DFT-r2SCAN gives K$_{2}$BaHf$_{2}$S$_{6}$ (C2/m) a density of 4.12 g/cm^3, a decomposition energy (negative if stable) of 48 meV atom⁻¹ and a cohesive energy (E$_{coh}$) of 4.97 eV per atom.
r2SCAN+rVV10 gives Ba$_{2}$TlPb$_{5}$ (Amm2) (spin polarization neglected) a computed band gap of 0.00 eV.
DFT-r2SCAN gives K2CuZnTe4 (I-4m2) a bulk modulus B of 26 GPa.
DFT-r2SCAN gives NaIrGe (I-42m) a cell volume per atom of 18.7 A^3/atom.
the RPA on formation and cohesion (on PBE's orbitals) predicts that CeNH (F$\bar{4}$3m) has a compound formation energy from RPA total energies of -1.09 eV per atom.
DFT-HSE06 predicts that Cs2HgOBr2 (C2/m) has a computed band gap of 3.77 eV.
r2SCAN+U predicts that RbVCl3 (Pm-3m) has a density of 3.19 g/cm^3 and a decomposition energy (negative if stable) of 41 meV atom⁻¹.
DFT-r2SCAN predicts that ScPtGa (P-62m) has a net spin moment of 0.00 μB/atom.